Computed values

a-InGaZnO₄ obtained at a quenching rate of 3 K ps⁻¹, O atom (bonded to 3 In and 1 Ga at 1.89 to 2.28 Å), defect-free, melt-quenched sample 2
functional: HSE06 on r2SCAN geometries
remark: such values missed their lab check; a learned potential made the glass
quadrupole coupling C_Q of ¹⁷O: -2.48 MHz